First-principles data

According to r2SCAN meta-GGA, the complex formed by Ga on the In site and Ga on the In site in bixbyite In$_{2}$O$_{3}$ (most favourable atomic arrangement for each defect charge) (remark: the supercell may bias an open shell's anisotropy; not checked against measurements) has a lowest principal value of the elastic dipole tensor for q = +1, E$_{F}$ = E$_{VBM}$ (positive = expansive) of -17.3 eV, a middle eigenvalue of the elastic dipole tensor, charge state +1, E$_{F}$ at the valence band maximum (positive for lattice expansion) of -15.6 eV and a most positive principal value of the elastic dipole tensor for charge state +1, Fermi level pinned at the VBM (positive for an expansive defect) of -12.8 eV.
According to DD-r2SCAN, Al on Si's site next to B on Si's site in alpha-quartz SiO2 (P3221) (in its lowest form at each charge) (remark: the supercell may bias an open shell's anisotropy; not checked against measurements) has a lowest principal value of the elastic dipole tensor for q = -1, E$_{F}$ = E$_{VBM}$ (positive = expansive) of -3.9 eV, a middle eigenvalue of the elastic dipole tensor, charge state -1, E$_{F}$ at the valence band maximum (positive for lattice expansion) of -1.0 eV and a most positive principal value of the elastic dipole tensor for charge state -1, Fermi level pinned at the VBM (positive for an expansive defect) of 3.8 eV.
According to DD-r2SCAN, the complex formed by S on the O site and Y on the Hf site in monoclinic HfO$_{2}$ (most favourable atomic arrangement for each defect charge) (remark: not checked against measurements) has a lowest principal value of the elastic dipole tensor for q = -1, E$_{F}$ = E$_{VBM}$ (positive = expansive) of 3.1 eV, a middle eigenvalue of the elastic dipole tensor, charge state -1, E$_{F}$ at the valence band maximum (positive for lattice expansion) of 18.8 eV and a most positive principal value of the elastic dipole tensor for charge state -1, Fermi level pinned at the VBM (positive for an expansive defect) of 32.2 eV.
At the r2SCAN meta-GGA level, the complex formed by N on the Te site and H in an interstitial position in Te1 Zn1 (most favourable atomic arrangement for each defect charge) (remark: not checked against measurements) shows a minimum principal component of the elastic dipole tensor for q = 0 (positive = expansive) of -9.2 eV, a middle principal value of the elastic dipole tensor P$_{ij}$ at q = 0 (positive = expands the crystal) of -9.2 eV and a P$_{1}$ in the 0 charge state (elastic dipole principal values ordered P$_{1}$ ≥ P$_{2}$ ≥ P$_{3}$, positive for dilatation of the crystal) of -2.3 eV.
At the DD-r2SCAN level, the complex formed by Al on the Hf site and Ta on the Hf site in Hf1 O4 Zr1 (#7) (ordered alloy, lowest-energy configuration for each charge state) (remark: the supercell may bias an open shell's anisotropy; not checked against measurements) shows a lowest principal value of the elastic dipole tensor for q = -1, E$_{F}$ = E$_{VBM}$ (positive = expansive) of -9.3 eV, a middle eigenvalue of the elastic dipole tensor, charge state -1, E$_{F}$ at the valence band maximum (positive for lattice expansion) of -7.4 eV and a most positive principal value of the elastic dipole tensor for charge state -1, Fermi level pinned at the VBM (positive for an expansive defect) of 1.9 eV.
At the HSE06 hybrid DFT level, the complex formed by C on the As site and Si on the Ga site in As1 Ga1 (most favourable atomic arrangement for each defect charge) shows a minimum principal component of the elastic dipole tensor for q = 0 (positive = expansive) of -16.2 eV, a middle principal value of the elastic dipole tensor P$_{ij}$ at q = 0 (positive = expands the crystal) of -14.7 eV and a P$_{1}$ in the 0 charge state (elastic dipole principal values ordered P$_{1}$ ≥ P$_{2}$ ≥ P$_{3}$, positive for dilatation of the crystal) of -14.7 eV.
At the HSEsol level, P on Si's site next to Y on Hf's site in HfSiO4 (I41/amd) (in its lowest form at each charge) (remark: not checked against measurements) shows a lowest principal value of the elastic dipole tensor for q = -2, E$_{F}$ = E$_{VBM}$ (positive = expansive) of 17.0 eV, a middle eigenvalue of the elastic dipole tensor, charge state -2, E$_{F}$ at the valence band maximum (positive for lattice expansion) of 19.2 eV and a most positive principal value of the elastic dipole tensor for charge state -2, Fermi level pinned at the VBM (positive for an expansive defect) of 27.8 eV.
According to r2SCAN meta-GGA, Mn on Ga's site next to a vacancy of N in wurtzite GaN (P63mc) (in its lowest form at each charge) (remark: not checked against measurements) has a lowest principal value of the elastic dipole tensor for q = -1, E$_{F}$ = E$_{VBM}$ (positive = expansive) of -9.6 eV, a middle eigenvalue of the elastic dipole tensor, charge state -1, E$_{F}$ at the valence band maximum (positive for lattice expansion) of -3.6 eV and a most positive principal value of the elastic dipole tensor for charge state -1, Fermi level pinned at the VBM (positive for an expansive defect) of 2.8 eV.